Simulation summary

AlN(0001) with 3/4 ML NH₂ and 1/4 ML NH₃ on the top-layer Al atoms, reaction N-H* + Ru(EtCp)(dmpd) → N-Ru(dmpd)* + EtCpH (Ru(EtCp)(dmpd) = (2,4-dimethylpentadienyl)(ethylcyclopentadienyl)ruthenium), 1.00 nm² supercell, gas pressure 10 Pa by transition-state theory on r²SCAN+rVV10 (remark: this method missed its lab check on sticking probabilities; crowded by its periodic images; the polar slab has an unscreened field; with estimated vibrations) => log10 of the pre-exponential factor for the reaction from the adsorbed state in s⁻¹ at 250 °C 12.7, lg(k/s⁻¹) for the reaction starting from the adsorbed state, 250 °C -19.7
unpassivated β-Si₃N₄ (0001) surface, etch step CH3F(g) → CH3 (on 1 N) + F (on 1 Si) (CH3F breaking its C-F bond), simulation cell of 1.50 nm² by rev-vdW-DF2//r²SCAN+rVV10 (remark: not checked against measurements; a lower path may exist; the surface is metastable, as it has a lower form) => Ea (from the adsorbed state) 0.61 eV, TS energy relative to isolated reactants -0.40 eV, energy barrier for the reverse reaction 3.79 eV
gas-phase dissociative ionization e⁻ + HfCl3(NEt2) → HfCl2(NEt2) + Cl⁺ + 2 e⁻ by r²SCAN-D4//ωB97X-D3(BJ) (remark: not checked against measurements) => thermodynamic threshold energy at 0 K 18.35 eV
amorphous Al₂O₃ with 7.2 OH/nm², reaction O-H* + MoCl5 → O-MoCl4* + HCl at a full inhibitor layer of acetic acid (bound by AcOH + OH* → C2H3O2* + H2O; 5.4 per nm²), 1.11 nm² supercell, gas pressure 10 Pa by transition-state theory on r²SCAN+rVV10 (remark: not checked against measurements; a higher saddle may lie on the way; a product has no bond to the surface, and might desorb; a surface atom is drawn up, over an unknown barrier; an unconfirmed saddle; one patch of a glass that a learned potential made; other bonds change too; the reference layer relaxed to a lower form; the slab has a lower form; with estimated vibrations) => log10(net TOF / s⁻¹) at 250 °C, without competing reactions -18.6, log10(net TOF / s⁻¹) at 400 °C, without competing reactions -15.0, log10(net TOF / s⁻¹) at 550 °C, without competing reactions -12.7